Computed values

optB86b-vdW predicts that a 0°-aligned WSe<sub>2</sub> bilayer undergoing interlayer slip from AbA-BcB to AbA-CaC stacking (biaxial strain ε = +4%, site order: bottom to top, uppercase = anion) (remark: the same calculation in r2SCAN+rVV10 missed its lab check; sensitive to the choice of valence shells) has a Frenkel–Kontorova soliton width for a shear wall of 3.53 nm.

RPBE//r²SCAN+rVV10 gives the reaction Hf(CH3)2* + F* + Al(CH3)3(g) → Hf(CH3)3* + AlF(CH3)2(g) at a top Hf atom (originally bonded to 6 F) on (100)-oriented HfF<sub>4</sub> surface (cell area 1.52 nm²) (remark: not checked against measurements) a ΔE of ligand uptake of 1.29 eV.

scalar-relativistic MP2 gives an isolated neutral O–Ni atom pair (lowest potential curve found, separated-atom asymptote set to zero) (remark: not checked against measurements) a pair interaction energy at an interatomic distance of 0.4 Å of 883.3 eV, a pair interaction energy at an interatomic distance of 0.45 Å of 610.2 eV, a pair interaction energy at an interatomic distance of 0.5 Å of 427.4 eV, a pair interaction energy at an interatomic distance of 0.6 Å of 220.8 eV, a pair interaction energy at an interatomic distance of 0.7 Å of 121.4 eV and a pair interaction energy at an interatomic distance of 0.8 Å of 69.26 eV.

r²SCAN-D4//ωB97X-D3(BJ) gives the dissociative (e,2e) reaction of gas-phase SnH<sub>2</sub>F leading to neutral SnH<sub>2</sub> and the F⁺ ion (remark: not checked against measurements) a thermodynamic threshold (T = 0 K) of 21.59 eV.